Computed values

Crystal & Space group & Method & Result & experiment \\
\hline
Cu2ZnNiO5 & Pna2_1 & r2SCAN+U & magnetization M 0.0 μB/atom & - \\
ZnScInSe4 & C2/c & r2SCAN+rVV10 & cell volume per atom 25 A^3/atom & - \\
Y2HfSi & P4_2/n & DFT (r2SCAN) & calculated bandgap energy 0.0 eV & - \\
Mo2Se5 & P3 & r2SCAN+rVV10 & magnetization M 0.0 μB/atom & - \\
Ba3Ru2P4 & P21 & DFT (r2SCAN) & formation energy from the elements -1.1 eV/atom & - \\
CdZnSn2Sb4 & I-4 & r2SCAN+rVV10 & crystal density 5.73 g/cm³; formation energy with respect to competing phases 4 meV atom⁻¹; atomisation energy per atom 2.70 eV/atom & - \\
6H-silicon carbide & - & DFT (r2SCAN) & shear modulus μ 202.7 GPa; elastic modulus 469 GPa & shear modulus = 183 GPa (α (mainly 6H), ceramic, pressureless sintered with B, residual graphite, density 3.163 g/cm3, ultrasonic wave speeds), Young's modulus = 470 GPa (6H, single crystal, 298 K, indentation on basal plane; platelets with minor 4H, indentation elastic recovery) \\
Au3GaO4 & Cmmm & DFT (r2SCAN) & magnetization M 0.0 μB/atom & - \\